Computed values

Within ωB97X-D3(BJ), the entrance-channel complex of the gas-phase TaBr₅ + PH₃ → Ta(PH₂)Br₄ + HBr protolysis (total electron spin 0) is found to have a Ta-Br bond length (bond that breaks during the reaction) of 2.48 Å, a Mayer bond order for the tantalum–bromine bond that undergoes cleavage in the reaction of 1.10, a H-P bond length (bond that breaks during the reaction) of 1.40 Å, a Mayer bond order for the hydrogen–phosphorus bond that undergoes cleavage in the reaction of 0.95, a Ta-P internuclear distance for the bond formed in going from reactants to products of 2.64 Å and a bond order (Mayer) of the Ta–P bond formed on going from reactants to products of 0.63.

the gas-phase ligand exchange via proton transfer TaBr₅ + CH₃CH(CH₃)OH → Ta(CH₃CH(CH₃)O)Br₄ + HBr was studied in ωB97X-D3(BJ), where its bond length r(Ta–Br) (reactant 1, reacting bond) equals 2.46 Å, its Ta–Br Mayer bond order in the first reactant (reacting bond) equals 1.15, its Hirshfeld stockholder charge of the first reactant's tantalum atom equals 0.48 e, its r(H-O) for the reacting bond of reactant 2 equals 0.96 Å and its Mayer bond order of the reacting H-O bond in the second reactant equals 0.98.